Simulation summary

PbAs2O6 (space group P63/mcm, No. 193)
functional: DFT-r2SCAN
remark: no self-trapped carrier was found
hole self-trapping energy: 0.00 eV

lithium hafnate (space group C2/c, No. 15)
functional: DFT-r2SCAN
hole self-trapping energy: 0.76 eV
depth of the self-trapped hole's level: 2.34 eV

Li2CdCl4 (space group Cmmm, No. 65)
functional: DFT-r2SCAN
hole self-trapping energy: 0.71 eV
depth of the self-trapped hole's level: 2.55 eV

B1 cesium bromide
functional: r2SCAN+rVV10
hole self-trapping energy: 0.84 eV
depth of the self-trapped hole's level: 2.82 eV
hole hopping barrier: 0.33 eV

potassium hexafluorobromate (space group R-3m, No. 166)
functional: DFT-r2SCAN
hole self-trapping energy: 1.19 eV
depth of the self-trapped hole's level: 2.73 eV

Cs2BeTiO4 (space group F-43m)
functional: DFT-r2SCAN
hole self-trapping energy: 0.31 eV
depth of the self-trapped hole's level: 0.84 eV

Na7O2Cl3 (space group I4/mmm)
functional: DFT-r2SCAN
hole self-trapping energy: 0.96 eV
depth of the self-trapped hole's level: 2.19 eV

PbFCl-type calcium hydride chloride
functional: DFT-r2SCAN
hole self-trapping energy: 0.99 eV
depth of the self-trapped hole's level: 3.58 eV